At the HSE06 hybrid DFT level, cristobalite-type PNO (space group I212121) (biaxially strained by +1% in the (010) plane) shows a computed Eg^dir of 7.190 eV, a strain-induced change in total energy of 1.265 meV/atom and an avg. in-plane stress (+ = tension) of 1.966 GPa.
At the HSE06 hybrid DFT level, SnSrNa2I6 (space group R3) shows a computed Eg^dir of 3.764 eV.
According to SCAN0, B2CO (space group I-42d) (pressure: 5 GPa) has a computed Eg^dir of 6.081 eV.
According to M06-SX, MgSn2WO6 (space group R3) has a computed Eg^dir of 3.383 eV.